Task: estimate the r2SCAN meta-GGA result for Ba₂BiTeO₆ (#225).
Answer: plasma frequency 3.21 eV, root mean square (RMS) electron velocity on the Fermi surface 6.16 ×10⁵ m/s and bulk resistivity × electron mean free path 30.3 ×10⁻¹⁶ Ω m²

Task: estimate the r2SCAN meta-GGA result for NbGaAl₂ (#119).
Answer: plasma frequency 1.37 eV, root mean square (RMS) electron velocity on the Fermi surface 2.61 ×10⁵ m/s, bulk resistivity × electron mean free path 80.0 ×10⁻¹⁶ Ω m², lowest Drude plasma frequency 1.00 eV, highest plasma frequency ωp in any direction 1.90 eV and resistivity × MFP along the best axis 44.4 ×10⁻¹⁶ Ω m²

Q: What does r2SCAN meta-GGA give for Sc₂TaAg (#123)?
A: The plasma frequency is 4.18 eV, the root mean square (RMS) electron velocity on the Fermi surface is 3.67 ×10⁵ m/s, the bulk resistivity × electron mean free path is 11.1 ×10⁻¹⁶ Ω m², the lowest Drude plasma frequency is 3.68 eV, the highest plasma frequency ωp in any direction is 4.41 eV and the resistivity × MFP along the best axis is 10.1 ×10⁻¹⁶ Ω m².

Task: estimate the r2SCAN+U+rVV10 result for FrV₂Cl₈ (#12).
Answer: plasma frequency 0.53 eV, root mean square (RMS) electron velocity on the Fermi surface 0.68 ×10⁵ m/s, bulk resistivity × electron mean free path 124 ×10⁻¹⁶ Ω m², lowest Drude plasma frequency 0.24 eV, highest plasma frequency ωp in any direction 0.71 eV and resistivity × MFP along the best axis 74.0 ×10⁻¹⁶ Ω m²

Q: What does r2SCAN meta-GGA give for MgPd₃ (#139)?
A: The plasma frequency is 3.81 eV, the root mean square (RMS) electron velocity on the Fermi surface is 4.31 ×10⁵ m/s, the bulk resistivity × electron mean free path is 16.7 ×10⁻¹⁶ Ω m², the lowest Drude plasma frequency is 3.79 eV, the highest plasma frequency ωp in any direction is 3.85 eV and the resistivity × MFP along the best axis is 15.8 ×10⁻¹⁶ Ω m².

Q: What does r2SCAN meta-GGA give for BaAg₂Au (#160)?
A: The plasma frequency is 4.06 eV, the root mean square (RMS) electron velocity on the Fermi surface is 7.69 ×10⁵ m/s, the bulk resistivity × electron mean free path is 24.4 ×10⁻¹⁶ Ω m², the lowest Drude plasma frequency is 2.38 eV, the highest plasma frequency ωp in any direction is 4.67 eV and the resistivity × MFP along the best axis is 19.6 ×10⁻¹⁶ Ω m².

Q: What does r2SCAN meta-GGA give for Nb₆Mo₃Rh (#11)?
A: The plasma frequency is 4.34 eV, the root mean square (RMS) electron velocity on the Fermi surface is 4.42 ×10⁵ m/s, the bulk resistivity × electron mean free path is 12.5 ×10⁻¹⁶ Ω m², the lowest Drude plasma frequency is 4.15 eV, the highest plasma frequency ωp in any direction is 4.54 eV and the resistivity × MFP along the best axis is 11.7 ×10⁻¹⁶ Ω m².

Q: What does r2SCAN meta-GGA give for Ca3Sn2 (P4/mbm)?
A: The plasma frequency is 2.19 eV, the root mean square (RMS) electron velocity on the Fermi surface is 3.56 ×10⁵ m/s, the bulk resistivity × electron mean free path is 43.3 ×10⁻¹⁶ Ω m², the lowest Drude plasma frequency is 1.13 eV, the highest plasma frequency ωp in any direction is 3.43 eV and the resistivity × MFP along the best axis is 20.6 ×10⁻¹⁶ Ω m².

Q: What does r2SCAN+rVV10 give for In₂GaTe₄ (#121)?
A: The plasma frequency is 3.02 eV, the root mean square (RMS) electron velocity on the Fermi surface is 6.07 ×10⁵ m/s, the bulk resistivity × electron mean free path is 35.1 ×10⁻¹⁶ Ω m², the lowest Drude plasma frequency is 1.89 eV, the highest plasma frequency ωp in any direction is 3.45 eV and the resistivity × MFP along the best axis is 28.4 ×10⁻¹⁶ Ω m².

Task: estimate the r2SCAN meta-GGA result for UMnAl₂ (#63).
Answer: plasma frequency 2.49 eV, root mean square (RMS) electron velocity on the Fermi surface 2.13 ×10⁵ m/s, bulk resistivity × electron mean free path 21.0 ×10⁻¹⁶ Ω m², lowest Drude plasma frequency 2.03 eV, highest plasma frequency ωp in any direction 2.77 eV and resistivity × MFP along the best axis 17.9 ×10⁻¹⁶ Ω m²

Q: What does r2SCAN meta-GGA give for Zr₄AuInN₂ (#187)?
A: The plasma frequency is 3.42 eV, the root mean square (RMS) electron velocity on the Fermi surface is 4.37 ×10⁵ m/s, the bulk resistivity × electron mean free path is 19.8 ×10⁻¹⁶ Ω m², the lowest Drude plasma frequency is 2.26 eV, the highest plasma frequency ωp in any direction is 3.87 eV and the resistivity × MFP along the best axis is 15.8 ×10⁻¹⁶ Ω m².

Task: estimate the r2SCAN meta-GGA result for Ca3AgIn12 (P4/mmm).
Answer: plasma frequency 5.95 eV, root mean square (RMS) electron velocity on the Fermi surface 9.39 ×10⁵ m/s, bulk resistivity × electron mean free path 13.9 ×10⁻¹⁶ Ω m², lowest Drude plasma frequency 4.91 eV, highest plasma frequency ωp in any direction 6.41 eV and resistivity × MFP along the best axis 12.1 ×10⁻¹⁶ Ω m²

Q: What does r2SCAN meta-GGA give for ordered IrIn₀.₂Ga₀.₈ (#123)?
A: The plasma frequency is 4.92 eV, the root mean square (RMS) electron velocity on the Fermi surface is 6.89 ×10⁵ m/s, the bulk resistivity × electron mean free path is 16.7 ×10⁻¹⁶ Ω m², the lowest Drude plasma frequency is 4.77 eV, the highest plasma frequency ωp in any direction is 4.99 eV and the resistivity × MFP along the best axis is 16.1 ×10⁻¹⁶ Ω m².

Q: What does r2SCAN meta-GGA give for CuAu₄Zn₇ (#2)?
A: The plasma frequency is 6.53 eV, the root mean square (RMS) electron velocity on the Fermi surface is 10.5 ×10⁵ m/s, the bulk resistivity × electron mean free path is 12.9 ×10⁻¹⁶ Ω m², the lowest Drude plasma frequency is 5.76 eV, the highest plasma frequency ωp in any direction is 7.11 eV and the resistivity × MFP along the best axis is 11.2 ×10⁻¹⁶ Ω m².

Task: estimate the r2SCAN meta-GGA result for Nb₂Rh₆B (#225).
Answer: plasma frequency 3.33 eV, root mean square (RMS) electron velocity on the Fermi surface 3.25 ×10⁵ m/s and bulk resistivity × electron mean free path 15.6 ×10⁻¹⁶ Ω m²

Task: estimate the r2SCAN meta-GGA result for BaY2Si6 (P6/mmm).
Answer: plasma frequency 5.20 eV, root mean square (RMS) electron velocity on the Fermi surface 6.61 ×10⁵ m/s, bulk resistivity × electron mean free path 12.8 ×10⁻¹⁶ Ω m², lowest Drude plasma frequency 3.82 eV, highest plasma frequency ωp in any direction 5.76 eV and resistivity × MFP along the best axis 10.8 ×10⁻¹⁶ Ω m²